## Ag3 Bi2 In1 O6 [No. 12]
MACE-MPA-0 (machine-learned potential) results
remark: doubtful: the cell and its end members may not have kept one structure
energy of mixing from AgInO2 and AgBiO2 in the R-3m structure: 5.264 meV/atom